compound & system & functional & remark & adsorption energy before reaction (negative if bound) [eV] & reaction energy (from the separated reactants to the product) [eV] & reaction energy (from the separated reactants to the product, at the best site found) [eV] \\
\hline
Si(100)-2×1 with the dangling bond of every dimer atom saturated by one F & etch step (*Si)2SiF2 + Br2(g) → (*Si)SiBrF2 + *SiBr (Br2 breaking the Si-Si back bond; once the site has reacted with 1 F2), 1.18 nm² surface cell & RPBE//r2SCAN+rVV10 & not checked against measurements & 0.19 & -0.01 & -0.22 \\